Co12Cu3Pd [P-6m2]
functional: EAM (force field)
Hill shear modulus: 59.48 GPa
VRH Young's modulus: 159.5 GPa
elastic constant C11: 245.0 GPa
elastic constant C12: 143.2 GPa
elastic constant C13: 104.2 GPa
elastic constant C33: 307.0 GPa

CaMgSc₄O₈ [R3m, rhombohedral], substitutional cadmium on the scandium site (4-fold site), 1 in 16
functional: r2SCAN
lattice constant a: 6.282 Å
c: 15.59 Å
average distance from the dopant site to its 4 nearest neighbors: 2.185 Å
volume change per atom: 0.919 %

TaW₅Au₂ [P4̄m2, tetragonal]
functional: EAM (force field)
volume: 17.3 A^3/atom

BaScSi [P4/nmm, tetragonal]
functional: LDA
remark: doubtful: it includes the strain energy of another functional's geometry
ΔH_f: -0.52 eV atom⁻¹

K₄MnBr₆ [R3̄c, rhombohedral], neutral manganese-on-bromine antisite, 44-atom cell
functional: PBE0
calculated occupied-unoccupied gap: 2.051 eV
cell spin magnetic moment: 24 μ_B
maximum spin magnetic moment on a single atom: 4.574 μ_B

ZrPtIn [F4̄3m, cubic], neutral platinum-on-indium antisite, 24-atom cell, from the pure elements
functional: r2SCAN
defect formation energy: 0.54 eV

FePt4Pd, (101) film, about 11 Å thick, with Co for the outermost Pt
functional: HSE12s
net magnetization: 1.19 μ_B/atom

Mg₅HfAu₆ [C2/m, monoclinic]
functional: PBEsol
calculated band gap: 0.00 eV

YAgSSe [P21]
functional: r2SCAN
ΔH_f: -1.51 eV atom⁻¹

Bi2O2Te [I4/mmm], In substituting for Bi, 1 in 10
functional: PBEsol
substitutional energy: 0.06 eV

Cd₃HgSSe₃ [Amm2, orthorhombic]
functional: r2SCAN
volume: 28.2 A^3/atom

tolbachite (CuCl₂), freestanding sheet, 1 layer
functional: PET-OMat-S (machine-learned potential)
remark: doubtful: it includes the strain energy of another functional's geometry
ΔH_f: -0.68 eV atom⁻¹

Fe₉CoPt₂ [P4/mmm, tetragonal], substitutional manganese on the iron site (site 3 of 4), 1 in 18
functional: PBEsol
substitutional energy: 0.17 eV

InAlS₂ [Pnma, orthorhombic]
functional: HSE06
calculated maximum gap around the Fermi energy: 1.380 eV
calculated occupied-unoccupied gap: 1.380 eV

Fe₆PtPdNi₂ [P4mm, tetragonal]
functional: MACE-MPA-0 (machine-learned potential)
elastic constant C44: 103.0 GPa
VRH Poisson's ratio: 0.341

PdAu [Pmma, orthorhombic], (100)-oriented surface, 4.7 Å film
functional: MACE-MPA-0 (machine-learned potential)
surface energy σ: 1.01 J/m²

WMo₃S₄Te₄ [P6̄m2, hexagonal]
functional: HSE06
calculated occupied-unoccupied gap: 0.000 eV

D022 NbAl3 [I4/mmm]
functional: HSE06
N(E) within ~0.4 eV of E_F: 0.120 states/eV per atom

Zr3GeN [Cmcm], Sc substituting for Zr (14-fold site), 1 in 18
functional: r2SCAN
N(E) within ~0.4 eV of E_F: 0.454 states/eV per atom

K₂TiNbO₆ [P4mm, tetragonal], neutral potassium vacancy (site 1 of 2), 30-atom cell
functional: r2SCAN
average nearest-neighbor outward relaxation at the defect site: 0.018 Å
maximum host-atom displacement: 0.104 Å

Na₃ScBr₆ [P3̄1c, trigonal], (0001)-oriented surface, 19.4 Å film
functional: HSE06
electron affinity: 3.80 eV

SnPtO4 [I41md], (110) surface, 4.6 Å film
functional: r2SCAN+rVV10
ionization potential (IP): 6.92 eV

Hf3TaS2Se6 [P2/m]
functional: r2SCAN+D3(BJ)
lattice constant a: 8.797 Å
b-axis lattice constant: 3.643 Å
c: 8.847 Å

YNb₂Fe₂ [I4/mmm, tetragonal], neutral nitrogen at an interstitial site, 25-atom cell
functional: r2SCAN
maximum host-atom displacement: 0.265 Å